First-principles data

| Formula | Case | Theory | Remark | Result |
|---|---|---|---|---|
| bare C54-TiSi2(001) | reaction Hf(NMe2)4 → Hf(NMe2)3* + NMe2* (Hf(NMe2)4 = tetrakis(dimethylamido)hafnium) at a full inhibitor layer of trimethoxy(propyl)silane (bound by Si(nPr)(OMe)3 → SiC5H13O2* + CH3O*; 1.3 per nm²), 1.57 nm² cell | optB88-vdW//r²SCAN+rVV10 | not checked against measurements; from a constrained structure, not a true saddle; the slab has a lower form | energy of the transition state with respect to the separated reactants 0.98 eV; activation energy Ea referenced to the adsorbed state 2.00 eV; ΔETS, inhibited minus uninhibited surface, each at its best site 3.69 eV |
| bare Mo(110) surface | reaction [O]* + Mo(CO)6 → [O]Mo(CO)5* + CO at a full inhibitor layer of butanoic acid (bound by nPrCOOH → C4H7O* + O* + ½ H2; 3.9 per nm²), less one molecule per cell,, 1.54 nm² cell | rev-vdW-DF2//r²SCAN+rVV10 | not checked against measurements; from a constrained structure, not a true saddle | energy of the transition state with respect to the separated reactants 0.36 eV; activation energy Ea referenced to the adsorbed state 0.91 eV |